DFT results

LAK on r2SCAN geometries run on non-crystalline In–Ga–Zn oxide with [In]:[Ga]:[Zn] = 1:4:1, O atom (bonded to 2 In, 1 Ga and 1 Zn; 3.75 Å from the defect) at interstitial H (charge -1; as H on metal; nearest metals Ga at 1.6 Å, Zn at 1.8 Å, Ga at 2.8 Å, Ga at 2.9 Å and In at 3.1 Å) (remark: such values missed their lab check; a learned potential made the glass; usually not the lowest form at this charge; includes a lasting rearrangement of the glass) finished: ¹⁷O NMR quadrupolar coupling parameter C_Q = -2.47 MHz
LAK on r2SCAN geometries run on amorphous In-Ga oxide (In:Ga = 1:2), O atom (bonded to 2 In and 1 Ga; 3.75 Å from the defect) at an O vacancy holding one H (charge +1; as H on metal; the missing O was bonded to 2 Ga; nearest metals Ga at 1.8 Å, Ga at 2.0 Å, Ga at 2.7 Å, In at 3.3 Å and In at 3.6 Å) (remark: such values missed their lab check; a learned potential made the glass) finished: ¹⁷O NMR quadrupolar coupling parameter C_Q = 4.97 MHz
r2SCAN with semicore states run on amorphous Ga-Zn mixed oxide with a molar Ga-to-Zn ratio of 1:1, O atom (bonded to 3 Ga at 1.87 to 2.07 Å), non-defective cell, melt-quench realization 4 (remark: such values missed their lab check; a learned potential made the glass) finished: ¹⁷O NMR quadrupolar coupling parameter C_Q = 5.10 MHz
HSE06 on r2SCAN geometries run on amorphous Ga-Zn oxide (Ga:Zn = 1:2), O atom (bonded to 1 Ga and 3 Zn; to 1 Ga and 2 Zn without the defect; 2.71 Å from the defect) at an O vacancy (charge 0; the missing O was bonded to 4 Zn; nearest metals Zn at 1.5 Å, Zn at 1.6 Å, Zn at 1.9 Å, Zn at 2.2 Å and Zn at 3.1 Å) (remark: such values missed their lab check; a learned potential made the glass) finished: ¹⁷O NMR quadrupolar coupling parameter C_Q = -3.48 MHz
LAK on r2SCAN geometries run on non-crystalline In–Ga–Zn oxide with [In]:[Ga]:[Zn] = 2:1:3, O atom (bonded to 4 Zn; 3.44 Å from the defect) at interstitial H (charge +1; as a hydroxyl; nearest metals Zn at 2.4 Å, In at 2.7 Å, In at 2.7 Å, Zn at 2.9 Å and Zn at 3.0 Å) (remark: such values missed their lab check; a learned potential made the glass) finished: ¹⁷O NMR quadrupolar coupling parameter C_Q = -2.28 MHz
r2SCAN meta-GGA run on non-crystalline In–Ga–Zn oxide with [In]:[Ga]:[Zn] = 5:1:3, O atom (bonded to 3 In and 1 Zn; 2.70 Å from the defect) at an O vacancy holding two H (charge 0; as two H on metals; the missing O was bonded to 2 In, 1 Ga and 1 Zn; nearest metals Zn at 2.1 Å, Ga at 2.1 Å, In at 2.2 Å, In at 2.3 Å and In at 3.4 Å) (remark: such values missed their lab check; a learned potential made the glass) finished: ¹⁷O NMR quadrupolar coupling parameter C_Q = -3.97 MHz, quadrupolar asymmetry parameter ηQ = 0.67
LAK on r2SCAN geometries run on Ga2O3 in the amorphous phase, O atom (bonded to 3 Ga; 2.86 Å from the defect) at interstitial H (charge -1; as a hydroxyl; nearest metals Ga at 2.4 Å, Ga at 2.6 Å, Ga at 3.0 Å, Ga at 3.4 Å and Ga at 3.4 Å) (remark: such values missed their lab check; a learned potential made the glass; metals trap two of the electrons; includes a lasting rearrangement of the glass) finished: ¹⁷O NMR quadrupolar coupling parameter C_Q = 5.95 MHz
LAK on r2SCAN geometries run on amorphous In-Ga mixed oxide with a molar In-to-Ga ratio of 3:1, O atom (bonded to 3 In at 2.06 to 2.17 Å), non-defective cell, melt-quench realization 8 (remark: such values missed their lab check; a learned potential made the glass) finished: ¹⁷O NMR quadrupolar coupling parameter C_Q = -3.03 MHz
LAK on r2SCAN geometries run on non-crystalline In–Ga–Zn oxide with [In]:[Ga]:[Zn] = 1:1:4, O atom (bonded to 4 Zn at 1.90 to 2.09 Å), non-defective cell, melt-quench realization 5 (remark: such values missed their lab check; a learned potential made the glass) finished: ¹⁷O NMR quadrupolar coupling parameter C_Q = -2.13 MHz
HSE06 on r2SCAN geometries run on amorphous In-Ga-Zn oxide (In:Ga:Zn = 2:3:1), O atom (bonded to 2 In, 1 Ga and 1 Zn; 3.33 Å from the defect) at an O vacancy holding one H (charge -1; as H on metal; the missing O was bonded to 1 In and 2 Ga; nearest metals In at 1.8 Å, Ga at 1.8 Å, Ga at 2.4 Å, Zn at 2.8 Å and In at 2.9 Å) (remark: such values missed their lab check; a learned potential made the glass; metals trap two of the electrons, and in HSE06 such forms are almost never as stable as charge +1) finished: ¹⁷O NMR quadrupolar coupling parameter C_Q = -2.93 MHz
r2SCAN meta-GGA run on amorphous In-Zn oxide (In:Zn = 1:2), O atom (bonded to 1 In and 3 Zn; 3.45 Å from the defect) at interstitial H (charge -1; as a hydroxyl; nearest metals Zn at 2.4 Å, Zn at 2.4 Å, Zn at 2.4 Å, Zn at 2.4 Å and In at 2.5 Å) (remark: such values missed their lab check; a learned potential made the glass; it may ionize in a larger cell; metals trap two of the electrons, and in HSE06 such forms are almost never as stable as charge +1) finished: ¹⁷O NMR quadrupolar coupling parameter C_Q = -3.82 MHz, quadrupolar asymmetry parameter ηQ = 0.63
r2SCAN with semicore states run on amorphous Ga-Zn mixed oxide with a molar Ga-to-Zn ratio of 5:1, O atom (bonded to 3 Ga at 1.85 to 1.89 Å) (the lower in coupling of 2 such), non-defective cell, melt-quench realization 7 (remark: such values missed their lab check; a learned potential made the glass) finished: ¹⁷O NMR quadrupolar coupling parameter C_Q = 5.02 MHz
r2SCAN with semicore states run on non-crystalline In–Ga–Zn oxide with [In]:[Ga]:[Zn] = 1:3:6, O atom (bonded to 2 Ga and 1 Zn at 1.85 to 1.96 Å), non-defective cell, melt-quench realization 8 (remark: such values missed their lab check; a learned potential made the glass) finished: ¹⁷O NMR quadrupolar coupling parameter C_Q = 4.96 MHz
LAK on r2SCAN geometries run on amorphous In-Zn mixed oxide with a molar In-to-Zn ratio of 1:3, O atom (bonded to 2 In and 2 Zn; 3.88 Å from the defect) at an O vacancy holding one H (charge -1; as H on metal; the missing O was bonded to 1 In and 3 Zn; nearest metals In at 1.7 Å, Zn at 1.9 Å, Zn at 2.0 Å, Zn at 2.2 Å and Zn at 3.1 Å) (remark: such values missed their lab check; a learned potential made the glass; it may ionize in a larger cell; metals trap two of the electrons, and in HSE06 such forms are almost never as stable as charge +1) finished: ¹⁷O NMR quadrupolar coupling parameter C_Q = -1.80 MHz
LAK on r2SCAN geometries run on amorphous In-Ga mixed oxide with a molar In-to-Ga ratio of 1:5, O atom (bonded to 2 Ga at 1.78 to 1.79 Å), non-defective cell, melt-quench realization 6 (remark: such values missed their lab check; a learned potential made the glass) finished: ¹⁷O NMR quadrupolar coupling parameter C_Q = -4.53 MHz
LAK on r2SCAN geometries run on InGaZnO4 in the amorphous phase, O atom (bonded to 3 In and 1 Ga; to 2 In and 1 Ga without the defect; 3.14 Å from the defect) at an O vacancy holding two H (charge 0; as one H on metal and a hydroxyl; the missing O was bonded to 3 In; nearest metals In at 2.0 Å, In at 2.2 Å, In at 2.3 Å, Zn at 3.0 Å and In at 3.2 Å) (remark: such values missed their lab check; a learned potential made the glass; includes a lasting rearrangement of the glass; the sign means little, as η is near 1) finished: ¹⁷O NMR quadrupolar coupling parameter C_Q = 1.86 MHz
r2SCAN meta-GGA run on amorphous Ga-Zn mixed oxide with a molar Ga-to-Zn ratio of 2:1, O atom (bonded to 2 Ga and 1 Zn; to 2 Ga without the defect; 3.13 Å from the defect) at interstitial H (charge -1; as H on metal; nearest metals Zn at 1.7 Å, Ga at 1.7 Å, Ga at 3.2 Å, Ga at 3.3 Å and Ga at 3.4 Å) (remark: such values missed their lab check; a learned potential made the glass; usually not the lowest form at this charge; includes a lasting rearrangement of the glass) finished: ¹⁷O NMR quadrupolar coupling parameter C_Q = 5.26 MHz, quadrupolar asymmetry parameter ηQ = 0.23
LAK on r2SCAN geometries run on amorphous In-Zn mixed oxide with a molar In-to-Zn ratio of 5:1, O atom (bonded to 4 In at 2.10 to 2.26 Å), non-defective cell, melt-quench realization 7 (remark: such values missed their lab check; a learned potential made the glass) finished: ¹⁷O NMR quadrupolar coupling parameter C_Q = 2.48 MHz
r2SCAN meta-GGA run on amorphous In-Zn mixed oxide with a molar In-to-Zn ratio of 1:5, O atom (of a hydroxyl; neighbours Zn at 1.99 Å (which has 4 O), Zn at 2.15 Å (4 O), Zn at 2.18 Å (5 O); H at 0.997 Å; 1.0 Å from the defect) at interstitial H (charge +1; as a hydroxyl; nearest metals Zn at 2.2 Å, Zn at 2.4 Å, Zn at 2.6 Å, Zn at 2.7 Å and In at 2.8 Å) (remark: such values missed their lab check; a learned potential made the glass) finished: ¹⁷O NMR quadrupolar coupling parameter C_Q = -3.68 MHz, quadrupolar asymmetry parameter ηQ = 0.31
r2SCAN meta-GGA run on amorphous In-Ga-Zn oxide (In:Ga:Zn = 4:2:3), O atom (bonded to 4 In; 3.80 Å from the defect) at an O vacancy with one H 3.5 Å away (charge -1; as H on metal; the missing O was bonded to 3 In and 1 Zn; the metals nearest to the vacant site are In at 1.9 Å, In at 2.2 Å, In at 2.2 Å, In at 2.4 Å and Zn at 2.9 Å) (remark: such values missed their lab check; a learned potential made the glass; it may ionize in a larger cell; metals trap two of the electrons, and in HSE06 such forms are almost never as stable as charge +1) finished: ¹⁷O NMR quadrupolar coupling parameter C_Q = 1.76 MHz, quadrupolar asymmetry parameter ηQ = 0.36
LAK on r2SCAN geometries run on amorphous In-Ga-Zn oxide (In:Ga:Zn = 4:1:1), O atom (bonded to 2 In and 1 Zn at 1.88 to 2.10 Å), defect-free, quenched sample 5 (remark: such values missed their lab check; a learned potential made the glass) finished: ¹⁷O NMR quadrupolar coupling parameter C_Q = 5.67 MHz
r2SCAN with semicore states run on amorphous In-Ga mixed oxide with a molar In-to-Ga ratio of 1:1, O atom (bonded to 2 In and 1 Ga at 1.82 to 2.29 Å), non-defective cell, melt-quench realization 8 (remark: such values missed their lab check; a learned potential made the glass) finished: ¹⁷O NMR quadrupolar coupling parameter C_Q = 4.52 MHz
LAK on r2SCAN geometries run on non-crystalline In–Ga–Zn oxide with [In]:[Ga]:[Zn] = 10:1:1, O atom (bonded to 3 In; 2.89 Å from the defect) at interstitial H (charge +1; as a hydroxyl; nearest metals In at 2.4 Å, In at 2.6 Å, In at 2.7 Å, In at 2.8 Å and In at 3.1 Å) (remark: such values missed their lab check; a learned potential made the glass; the sign means little, as η is near 1) finished: ¹⁷O NMR quadrupolar coupling parameter C_Q = 4.14 MHz
r2SCAN with semicore states run on non-crystalline In–Ga–Zn oxide with [In]:[Ga]:[Zn] = 1:2:1, O atom (bonded to 2 Ga and 1 Zn at 1.83 to 1.94 Å), non-defective cell, melt-quench realization 8 (remark: such values missed their lab check; a learned potential made the glass) finished: ¹⁷O NMR quadrupolar coupling parameter C_Q = 5.28 MHz